| Compound | Case | Theory | Remark | Result |
|---|---|---|---|---|
| otherwise hydrogen-covered germanium (110) surface | reaction GeH3SiH3(g) → GeH2SiH3* + H* (dissociative adsorption) at two bonded surface atoms (bare Ge and bare Ge), A = 1.36 nm² per surface cell | r2SCAN+rVV10 | not checked against measurements | adsorption energy before reaction (negative if bound) -0.45 eV; reaction energy (from the separated reactants to the product) -1.84 eV |
| amorphous SiO2 with 4.1 F per nm² | ligand transfer F* + AlCl2(CH3) → Cl* + AlFCl(CH3), which hands Cl to a top Si atom (originally bonded to 3 O and 1 F), 1.45 nm² cell | r2SCAN+rVV10 | not checked against measurements; one patch of a glass that a learned potential made; the surface is metastable, as it has a lower form | adsorption energy before reaction (negative if bound) -0.86 eV; reaction energy (from the separated reactants to the separated products) 0.33 eV; reaction energy (from the separated reactants to the adsorbed products, before desorption) -0.76 eV; desorption energy of the gaseous product 1.09 eV |
| Si(110), with one H on each top Si atom | etch step Cl2(g) → Cl (held as an anion, near the surface but with no covalent bond to it) + Cl (on the site's neighbour Si), with the surface's Si-Si parted, and Si-H formed (the first reaction of Cl2 near the Si-Si chain bond of (*Si)(*SiH)2SiH), 1.25 nm² cell | HSE06-D3(BJ)//r2SCAN+rVV10 | not checked against measurements | adsorption energy before reaction (negative if bound) -0.19 eV |
| a-HfO2 at a surface coverage of 6.7 OH/nm² | reaction O-H* + InMe3 → O-InMe2* + CH4 (first ligand exchange), in-plane supercell area of 1.19 nm² | rev-vdW-DF2//r2SCAN+rVV10 | not checked against measurements; one patch of a glass that a learned potential made | adsorption energy before reaction (negative if bound) -0.92 eV; reaction energy (from the separated reactants to the separated products) -1.89 eV; reaction energy (from the separated reactants to the separated products, at the best site found) -1.97 eV; reaction energy (from the separated reactants to the adsorbed products, before desorption) -2.06 eV; desorption energy of the gaseous product 0.17 eV |
| β-Si3N4(0001) with 6.0 NH2 and 6.0 NH per nm² | etch step (*N)2TiF2 + HF(g) → (*N)TiF3 + *NH (HF breaking the Ti-N back bond; once the site has reacted with 1 HF; Ti in place of the reacting Si atom; the site also has a dative bond to *NH2), 1.50 nm² cell | HSE06-D3(BJ)//r2SCAN+rVV10 | not checked against measurements | adsorption energy before reaction (negative if bound) -0.82 eV |